Computed values

| compound | symmetry | case | functional | remark | electron affinity [eV] |
|---|---|---|---|---|---|
| GaTi2V2Se8(001) surface | Imm2 | terminated by 2 Se, with 2 Se and 2 Ti beneath, from the bulk band edges | HSE06 | - | 4.88 |
| ZnGeF6(0001) surface | R-3 | terminated by half a layer of Zn, with 3 F beneath, from the bulk band edges | r²SCAN | - | 5.45 |
| MgHg3Te4(210) surface | P-43m | terminated by Hg (out of MgHg), with half a layer of Te, half a layer of Hg and 2 Te beneath, from the bulk band edges | r²SCAN+rVV10 | - | 4.77 |
| LiNbO3-type ZnGeO3(11-20) surface | R3c | O-terminated, with O and O beneath, from the bulk band edges | HSE06 | - | 5.47 |
| AsSe2(110) surface | C2/m | As-terminated, with Se beneath, from the bulk band edges | HSE06 | - | 4.29 |
| Ba3Ga4O9(100) surface | P-1 | O-terminated, with Ba, Ba, O and O beneath, from the bulk band edges | r²SCAN | - | 1.42 |
| Sr2ZnSbN(001) surface | P21/m | Sr-terminated, with Sb beneath, from the bulk band edges | HSE06 | - | 1.65 |
| BeSiP2(101) surface | I-42d | terminated by half a layer of P, with Be beneath, from the bulk band edges | HSE06 | - | 3.66 |
| SrSc2S4 | Pnma | (101) surface, ending in S over ScS, from the bulk band edges | HSE06 | - | 4.09 |
| C18H20Cu2I2N2O4S2(10-1) surface | P-1 | terminated by OH (out of O2H), with O (out of O2H) and H beneath, from the bulk band edges | r²SCAN+rVV10 | - | 4.68 |
| hexagonal PuH3(10-10) surface | P63/mmc | terminated by half a layer of H, with PuH2 beneath, from the bulk band edges | HSE06 | - | 4.03 |
| Tl2PbGeS4(100) surface | P21/c | Tl-terminated, with S beneath, from the bulk band edges | r²SCAN+rVV10 | - | 3.10 |
| C9H7BrCuN3O2(111) surface | P-1 | CNH2Br-terminated, with CuC4N2H beneath, from the bulk band edges | r²SCAN+rVV10 | - | 3.43 |
| Sr2Ti6O13 | C2/m | (100) surface, ending in O over Sr, from the bulk band edges | r²SCAN+U | - | 3.45 |
| Cs6GaSb3(100) surface | P21/m | Cs-terminated, with Cs and Cs beneath, from the bulk band edges | HSE06 | - | 1.01 |
| Tb3InS6 | Pnnm | (010) surface, ending in Tb over S and S, from the bulk band edges | r²SCAN | 4f levels left out | 3.80 |
| RbNaS(100) surface | P4/nmm | RbNaS-terminated, with RbNaS beneath, from the bulk band edges | r²SCAN+rVV10 | - | 1.02 |
| ScSbTe3 | Pnma | (102) surface, ending in Sb (out of SbTe3) over Te, 2 Te (out of SbTe3), Sc and Te, from the bulk band edges | HSE06 | - | 3.48 |
| rock-salt MnO | Fm-3m | (210) surface, ending in MnO over MnO, from the bulk band edges | r²SCAN+U | - | 2.29 |
| BiHfSbO6(10-12) surface | P-31c | terminated by 2 O, with O beneath, from the bulk band edges | HSE06 | - | 3.62 |
| Pb4Zr3TiO12(100) surface | I4mm | Zr3TiO8-terminated, with Pb4O4 beneath, from the bulk band edges | HSE06 | - | 2.73 |
| MoO(HSO4)(SO4) | P21/c | (100) surface plane, O-terminated, with O and S beneath, from the bulk band edges | r²SCAN+U+rVV10 | - | 5.46 |
| scheelite GdVO4(110) surface | - | terminated by half a layer of O, with half a layer of O and GdV beneath, from the bulk band edges | HSE06 | - | 3.91 |
| La3Au3Sb4 | I-43d | (110) surface, ending in half a plane of Sb over LaAu, from the bulk band edges | HSE06 | - | 4.02 |